DFT results

With r²SCAN+rVV10, we obtain for the (111) surface of Rb2SiCl6 in Fm-3m (against: GaAs) an ionization potential (same functional as the slab calculation) of 6.66 eV and an E_vac − E_CBM with the slab's XC functional of 3.13 eV. Calculations on the (001) surface of Na2SrCaAs2 in P4/nmm with r²SCAN+rVV10 yield an ionization potential (same functional as the slab calculation) of 2.29 eV and an E_vac − E_CBM with the slab's XC functional of 0.97 eV. Calculations on the (100) surface of RbNaO in P4/nmm with r²SCAN+rVV10 yield an ionization potential (same functional as the slab calculation) of 2.80 eV and an E_vac − E_CBM with the slab's XC functional of -0.18 eV. Calculations on the (01-12) surface of delafossite copper aluminum oxide in R-3m with DFT (r2SCAN) yield an ionization potential (same functional as the slab calculation) of 5.03 eV and an E_vac − E_CBM with the slab's XC functional of 2.79 eV.